crystal & theory & remark & result \\
\hline
C2/m BaBiO3(111) on I-42d AgAlSe2(101) & r2SCAN+rVV10 with HSE06 band edges & - & valence band offset of BaBiO3 with respect to AgAlSe2 -0.157 eV; conduction band offset of BaBiO3 with respect to AgAlSe2 -1.88 eV \\
rhombohedral NaInS2(10-11)/cubic Si(111) heterojunction, coincidence cell 3 & r2SCAN+rVV10 with HSE06 band edges & - & valence band offset of NaInS2 with respect to Si -1.29 eV; conduction band offset of NaInS2 with respect to Si 0.398 eV \\
Pm-3m K3OI(110) on R-3 ZnPdF6(01-12) & r2SCAN+rVV10 with HSE06 band edges & - & valence band offset of K3OI with respect to ZnPdF6 3.29 eV; conduction band offset of K3OI with respect to ZnPdF6 1.74 eV \\
orthorhombic SrH2(100)/orthorhombic AlGaN2(100) [wurtzite (11-20)] heterojunction & r2SCAN+rVV10 with HSE06 band edges & - & valence band offset of SrH2 with respect to AlGaN2 -0.376 eV; conduction band offset of SrH2 with respect to AlGaN2 -0.555 eV \\
orthorhombic SrSi6N8(010)/rhombohedral NaHoS2(10-11) heterojunction & r2SCAN+rVV10 with HSE06 band edges & 4f levels left out & valence band offset of SrSi6N8 with respect to NaHoS2 -0.138 eV; conduction band offset of SrSi6N8 with respect to NaHoS2 1.19 eV \\
Fd-3m Ge(110) on Pnma Sr3GeO(100) & r2SCAN+rVV10 with HSE06 band edges & - & valence band offset of Ge with respect to Sr3GeO -0.121 eV; conduction band offset of Ge with respect to Sr3GeO -0.108 eV \\
orthorhombic OsP2(101)/rock-salt MgO(100) heterojunction & r2SCAN+rVV10 with HSE06 band edges & - & valence band offset of OsP2 with respect to MgO 2.24 eV; conduction band offset of OsP2 with respect to MgO -3.07 eV \\
P63/mmc GaS(0001) on I41/amd CaCrO4(100) & r2SCAN+rVV10 with HSE06 band edges & - & valence band offset of GaS with respect to CaCrO4 2.41 eV; conduction band offset of GaS with respect to CaCrO4 1.13 eV \\
cubic MnO(100)/zircon-type ZrSiO4(110) heterojunction & r2SCAN+rVV10 with HSE06 band edges & - & valence band offset of MnO with respect to ZrSiO4 3.39 eV; conduction band offset of MnO with respect to ZrSiO4 -0.0879 eV \\
Imma Ca3GeO(011) on P63/mmc MoSe2(0001), fit 2 & r2SCAN+rVV10 with HSE06 band edges & - & valence band offset of Ca3GeO with respect to MoSe2 1.11 eV; conduction band offset of Ca3GeO with respect to MoSe2 0.315 eV \\
cubic SrTiO3(110)/tetragonal PdS(110) heterojunction & r2SCAN+rVV10 with HSE06 band edges & - & valence band offset of SrTiO3 with respect to PdS -2.21 eV; conduction band offset of SrTiO3 with respect to PdS 0.244 eV \\
Ia-3 Lu2O3(110) on P-3m1 La2O3(0001) & r2SCAN+rVV10 with HSE06 band edges & - & valence band offset of Lu2O3 with respect to La2O3 -0.00287 eV; conduction band offset of Lu2O3 with respect to La2O3 0.439 eV \\
P-3m1 BaMg2P2(0001) on F-43m GaSb(111)B, fit 2 & r2SCAN+rVV10 with HSE06 band edges & - & valence band offset of BaMg2P2 with respect to GaSb -1.30 eV; conduction band offset of BaMg2P2 with respect to GaSb -0.154 eV \\
orthorhombic LaFeO3(100)/orthorhombic perovskite NaMgF3(001) heterojunction & r2SCAN+rVV10 with HSE06 band edges & - & valence band offset of LaFeO3 with respect to NaMgF3 3.83 eV; conduction band offset of LaFeO3 with respect to NaMgF3 -2.12 eV \\
R-3m LiRhO2(0001) on Fm-3m AgCl(110) & r2SCAN+rVV10 with HSE06 band edges & - & valence band offset of LiRhO2 with respect to AgCl 0.288 eV; conduction band offset of LiRhO2 with respect to AgCl 1.31 eV \\
rutile CoF2(100)/perovskite CaSnO3(100) heterojunction, coincidence cell 2 & r2SCAN+rVV10 with HSE06 band edges & - & valence band offset of CoF2 with respect to CaSnO3 0.547 eV; conduction band offset of CoF2 with respect to CaSnO3 1.31 eV \\
hexagonal GaS(0001)/cubic GeTe(100) heterojunction & r2SCAN+rVV10 with HSE06 band edges & - & valence band offset of GaS with respect to GeTe -1.74 eV; conduction band offset of GaS with respect to GeTe 0.261 eV \\
tetragonal ZnP2(001)/rhombohedral MgCN2(01-12) heterojunction & r2SCAN+rVV10 with HSE06 band edges & - & valence band offset of ZnP2 with respect to MgCN2 1.71 eV; conduction band offset of ZnP2 with respect to MgCN2 -1.19 eV \\
rhombohedral Ga7Te10(01-12)/α-AlAsO4(01-12) heterojunction & r2SCAN+rVV10 with HSE06 band edges & - & valence band offset of Ga7Te10 with respect to AlAsO4 4.44 eV; conduction band offset of Ga7Te10 with respect to AlAsO4 -0.306 eV \\
P-4m2 Si3Ge(112) [diamond structure (110)] on C2/m Zn2V2O7(021) & r2SCAN+rVV10 with HSE06 band edges & - & valence band offset of Si3Ge with respect to Zn2V2O7 2.90 eV; conduction band offset of Si3Ge with respect to Zn2V2O7 0.273 eV \\
cubic AgBr(111)/hexagonal CdS(10-10) heterojunction & r2SCAN+rVV10 with HSE06 band edges & - & valence band offset of AgBr with respect to CdS 0.156 eV; conduction band offset of AgBr with respect to CdS -0.0911 eV \\
cubic AlSb(110)/orthorhombic BaZnOS(110) heterojunction & r2SCAN+rVV10 with HSE06 band edges & - & valence band offset of AlSb with respect to BaZnOS 0.976 eV; conduction band offset of AlSb with respect to BaZnOS -0.847 eV \\
F-43m ZnS(110) on Pnnm OsAs2(010) & r2SCAN+rVV10 with HSE06 band edges & - & valence band offset of ZnS with respect to OsAs2 -0.815 eV; conduction band offset of ZnS with respect to OsAs2 1.34 eV \\
rhombohedral LaCuO2(01-12)/cubic ZnSe(100) heterojunction & r2SCAN+rVV10 with HSE06 band edges & - & valence band offset of LaCuO2 with respect to ZnSe -0.934 eV; conduction band offset of LaCuO2 with respect to ZnSe 0.541 eV \\